{"compound": "quartz (silica)", "space_group": "P3221, No. 154", "system": "Na at the Si position (NaSi), best-case growth conditions for incorporation, μ_Na = -2.66 eV and μ_Si = -6.86 eV with the elemental standard states as zero", "method": "r2SCAN with HSE06 band edges", "remark": "not converged with the cell's size; not checked against measurements", "defect formation energy at the valence band maximum (q = +2) [eV]": 3.91, "defect formation energy at the valence band maximum (q = +1) [eV]": 4.40, "defect formation energy at the valence band maximum (q = 0) [eV]": 7.05, "defect formation energy at the valence band maximum (q = -1) [eV]": 10.09}
{"compound": "monoclinic hafnium oxide", "system": "oxygen divacancy (VO–VO), charge +1, spin 1/2, on the O site with 4 Hf at a mean 2.20 Å and the O site with 3 Hf at a mean 2.08 Å, about C1 symmetry, nucleus: Hf with 6 O at 2.03 to 2.23 Å, 5.19 Å from the atom with the most spin", "method": "DD-PBE0 on HSE06 geometries", "spin-up minus spin-down electron count in the atom's Voronoi cell [electrons]": 0.032}